First-principles data

crystal & symmetry & case & theory & result \\
\hline
In$_2$O$_3$ (100) & Pbcn & t$_{film}$ = 12.0 Å & MACE-MPA-0+D3(BJ) (machine-learned potential) & surface energy 1.41 J/m2 \\
GeSc$_2$SeTe$_3$ & Imm2 & - & DFT (LDA) & calculated smallest direct gap 0.303 eV \\
ordered Sc$_{0.5}$In$_{0.5}$N (11$\bar{2}$0) & P3m1 & t$_{film}$ = 3.5 Å & DFT (PBEsol) & mean distance to the nearest neighbour 2.019 Å; distance between the film's outermost nuclei 2.090 Å; shortest distance between two atoms 1.996 Å \\
ZrO2 & P42/nmc & neutral Li interstitial, 24-atom cell, O-rich & DFT (PBEsol) & defect formation energy 1.70 eV \\
Li$_4$SO & P4/mmm & - & DFT (PBE) & density 1.790 g/cm³; mean distance to the nearest neighbour 2.193 Å; mean distance from O to its 8 nearest neighbours 2.162 Å; mean distance from S to its 8 nearest neighbours 2.350 Å \\
ordered AlP$_{0.5}$As$_{0.5}$ (11$\bar{2}$0) & R3m & t$_{film}$ = 15.8 Å & DFT (PBE) & electron affinity 4.50 eV \\
lithium niobate-type MgTiO$_3$ & - & - & rigid-ion Morse (force field) & shear modulus (Hill average) 103.7 GPa; Young's modulus (Hill average) 264.2 GPa; elastic constant C11 344.7 GPa; elastic constant C12 127.0 GPa; elastic constant C13 119.3 GPa; elastic constant C33 333.1 GPa \\
BC2P & Pmm2 & - & HSE03 & calculated band gap 0.77 eV \\